Simulation summary

Task: estimate the r²SCAN on HSE06 geometries result for a complex of S incorporated on the N sublattice and Fe incorporated on the Ga sublattice (SN–FeGa) in hexagonal GaN (charge +1, spin 5/2, about C3v symmetry, nucleus: S with 3 Ga at 2.26 Å and 1 Fe at 2.29 Å, part of the defect, 2.29 Å from the atom with the most spin).
Answer: e²Qq/h of ³³S 0.95 MHz and net unpaired spin inside the atomic Voronoi polyhedron 0.139 electrons